{"formula": "strontium magnesium copper germanide SrMg₂Cu₂Ge₂", "sg": "R-3m, #166", "xc": "r2SCAN meta-GGA", "states at the Fermi level per eV per atom of its element (Sr 4d)": 0.45, "states at the Fermi level per eV per atom of its element (Cu 3d)": 0.064, "states at the Fermi level per eV per atom of its element (Ge 4s)": 0.007, "states at the Fermi level per eV per atom of its element (Ge 4p)": 0.24}
{"formula": "Ni₂RhZn₃ intermetallic", "sg": "Cmmm, #65", "xc": "r2SCAN meta-GGA", "states at the Fermi level per eV per atom of its element (Ni 3d)": 0.34, "states at the Fermi level per eV per atom of its element (Rh 4d)": 0.27, "states at the Fermi level per eV per atom of its element (Zn 3d)": 0.010}
{"formula": "Zr2Rh3Au", "sg": "P-3m1", "xc": "r2SCAN meta-GGA", "states at the Fermi level per eV per atom of its element (Zr 4d)": 0.37, "states at the Fermi level per eV per atom of its element (Rh 4d)": 0.22, "states at the Fermi level per eV per atom of its element (Au 5d)": 0.039}
{"formula": "VFe₄Rh intermetallic", "sg": "Cmmm, #65", "xc": "r2SCAN meta-GGA", "states at the Fermi level per eV per atom of its element (V 3d)": 0.62, "states at the Fermi level per eV per atom of its element (Fe 3d)": 0.51, "states at the Fermi level per eV per atom of its element (Rh 4d)": 0.35}
{"formula": "La₂Ru₂Al intermetallic", "sg": "Cmce, #64", "xc": "r2SCAN meta-GGA", "states at the Fermi level per eV per atom of its element (La 5d)": 0.56, "states at the Fermi level per eV per atom of its element (La 4f)": 0.045, "states at the Fermi level per eV per atom of its element (Ru 4d)": 0.46, "states at the Fermi level per eV per atom of its element (Al 3p)": 0.27}
{"formula": "Ta₄CoCu intermetallic", "sg": "P4/mcc, #124", "xc": "r2SCAN meta-GGA", "states at the Fermi level per eV per atom of its element (Ta 5d)": 1.01, "states at the Fermi level per eV per atom of its element (Co 3d)": 0.75, "states at the Fermi level per eV per atom of its element (Cu 3d)": 0.22}
{"formula": "yttrium carbide Y₁₅C₁₉", "sg": "P4/mnc, #128", "xc": "r2SCAN meta-GGA", "states at the Fermi level per eV per atom of its element (Y 4d)": 0.42, "states at the Fermi level per eV per atom of its element (C 2p)": 0.098}
{"formula": "copper platinum oxide CuPtO₄", "sg": "P2₁/c, #14", "xc": "r²SCAN+U", "states at the Fermi level per eV per atom of its element (Cu 3d)": 0.19, "states at the Fermi level per eV per atom of its element (Pt 5d)": 0.25, "states at the Fermi level per eV per atom of its element (O 2p)": 0.17}
{"formula": "silver platinum bromide Ag₂PtBr₅", "sg": "Cmcm, #63", "xc": "r²SCAN+rVV10", "states at the Fermi level per eV per atom of its element (Ag 4d)": 0.004, "states at the Fermi level per eV per atom of its element (Pt 5d)": 0.20, "states at the Fermi level per eV per atom of its element (Br 4p)": 0.049}
{"formula": "Sc₃NS₂", "sg": "P-3m1, #164", "xc": "r2SCAN meta-GGA", "states at the Fermi level per eV per atom of its element (Sc 3d)": 0.63, "states at the Fermi level per eV per atom of its element (N 2p)": 0.077, "states at the Fermi level per eV per atom of its element (S 3p)": 0.067}
{"formula": "Ba₃AgAu₃ intermetallic", "sg": "Imm2, #44", "xc": "r2SCAN meta-GGA", "states at the Fermi level per eV per atom of its element (Ba 5d)": 0.89, "states at the Fermi level per eV per atom of its element (Ag 4d)": 0.026, "states at the Fermi level per eV per atom of its element (Au 5d)": 0.039}
{"formula": "V4Mo3Cr", "sg": "P4/mmm", "xc": "r2SCAN meta-GGA", "states at the Fermi level per eV per atom of its element (V 3d)": 0.74, "states at the Fermi level per eV per atom of its element (Mo 4d)": 0.52, "states at the Fermi level per eV per atom of its element (Cr 3d)": 0.67}
{"formula": "MgNi2-type ZrFe₂", "xc": "r2SCAN meta-GGA", "states at the Fermi level per eV per atom of its element (Zr 4d)": 0.57, "states at the Fermi level per eV per atom of its element (Fe 3d)": 0.44}
{"formula": "copper gold germanide CuAu₅Ge", "sg": "C2/c, #15", "xc": "r2SCAN meta-GGA", "states at the Fermi level per eV per atom of its element (Cu 3d)": 0.11, "states at the Fermi level per eV per atom of its element (Au 5d)": 0.092, "states at the Fermi level per eV per atom of its element (Ge 4s)": 0.11, "states at the Fermi level per eV per atom of its element (Ge 4p)": 0.45}
{"formula": "Zr₃In₇ intermetallic", "sg": "C2/m, #12", "xc": "r2SCAN meta-GGA", "states at the Fermi level per eV per atom of its element (Zr 4d)": 0.86, "states at the Fermi level per eV per atom of its element (In 5s)": 0.059, "states at the Fermi level per eV per atom of its element (In 5p)": 0.17}
{"formula": "SrCoSn3", "sg": "I4mm", "xc": "r2SCAN meta-GGA", "states at the Fermi level per eV per atom of its element (Sr 4d)": 0.22, "states at the Fermi level per eV per atom of its element (Co 3d)": 0.85, "states at the Fermi level per eV per atom of its element (Sn 5s)": 0.058, "states at the Fermi level per eV per atom of its element (Sn 5p)": 0.26}
{"formula": "copper zinc nickel telluride Cu₂ZnNiTe₄", "sg": "I-42m, #121", "xc": "r²SCAN+rVV10", "states at the Fermi level per eV per atom of its element (Cu 3d)": 0.32, "states at the Fermi level per eV per atom of its element (Zn 3d)": 0.017, "states at the Fermi level per eV per atom of its element (Ni 3d)": 1.17, "states at the Fermi level per eV per atom of its element (Te 5s)": 0.017, "states at the Fermi level per eV per atom of its element (Te 5p)": 0.74}
{"formula": "VCrZn₄ intermetallic", "sg": "F-43m, #216", "xc": "r2SCAN meta-GGA", "states at the Fermi level per eV per atom of its element (V 3d)": 1.21, "states at the Fermi level per eV per atom of its element (Cr 3d)": 0.50, "states at the Fermi level per eV per atom of its element (Zn 3d)": 0.010}
{"formula": "TiMn2B2", "sg": "I4/mmm", "xc": "r2SCAN meta-GGA", "states at the Fermi level per eV per atom of its element (Ti 3d)": 0.79, "states at the Fermi level per eV per atom of its element (Mn 3d)": 0.96, "states at the Fermi level per eV per atom of its element (B 2p)": 0.099}
{"formula": "Mg2Zn2In", "sg": "Cmmm", "xc": "r2SCAN meta-GGA", "states at the Fermi level per eV per atom of its element (Zn 3d)": 0.007, "states at the Fermi level per eV per atom of its element (In 5s)": 0.091, "states at the Fermi level per eV per atom of its element (In 5p)": 0.46}
{"formula": "SrCa₂LaCu intermetallic", "sg": "P4/mmm, #123", "xc": "r2SCAN meta-GGA", "states at the Fermi level per eV per atom of its element (Sr 4d)": 1.06, "states at the Fermi level per eV per atom of its element (Ca 3d)": 0.65, "states at the Fermi level per eV per atom of its element (La 5d)": 1.78, "states at the Fermi level per eV per atom of its element (La 4f)": 0.17, "states at the Fermi level per eV per atom of its element (Cu 3d)": 0.070}
{"formula": "PdZn₃ intermetallic", "sg": "I4/mmm, #139", "xc": "r2SCAN meta-GGA", "states at the Fermi level per eV per atom of its element (Pd 4d)": 0.12, "states at the Fermi level per eV per atom of its element (Zn 3d)": 0.005}
{"formula": "ZnGa5O8", "sg": "F-43m", "xc": "r2SCAN meta-GGA", "states at the Fermi level per eV per atom of its element (Zn 3d)": 0.00, "states at the Fermi level per eV per atom of its element (Ga 4s)": 0.084, "states at the Fermi level per eV per atom of its element (Ga 4p)": 0.039, "states at the Fermi level per eV per atom of its element (O 2p)": 0.037}
{"formula": "Ba₈Pd₅Ag intermetallic", "sg": "I-4, #82", "xc": "r2SCAN meta-GGA", "states at the Fermi level per eV per atom of its element (Ba 5d)": 0.77, "states at the Fermi level per eV per atom of its element (Pd 4d)": 0.074, "states at the Fermi level per eV per atom of its element (Ag 4d)": 0.020}